{"compound": "unpassivated Ge(100) p(2×2) surface with buckled dimers", "system": "reaction Ta(NMe2)5 → Ta(NMe2)4* + NMe2* (dissociative adsorption), surface cell area 1.28 nm²", "method": "r2SCAN+rVV10", "length of the new Ta-Ge bond in the product [Å]": 2.82, "length of the new N-Ge bond in the product [Å]": 1.89}